Calculated properties

* V8N in P42/mnm: r²SCAN+rVV10 volume 12.3 Å³/atom
* Pd2PTe3 in P-3m1: DFT (r2SCAN) volume 23.3 Å³/atom